Calculated properties

r²SCAN run on V_O near the SiO2/4H-SiC(1-100) interface, 0.4 Å into the amorphous SiO2 from interface 1, at a site bonded to 2 Si (remark: one site in one model; its rebonding leaves an atom further out short of a bond; involves a charge that breaks a bond of the interface's own; the same calculation in HSE06 missed its lab check) finished: transition level above valence band of 4H-SiC (0/-1) = 2.09 eV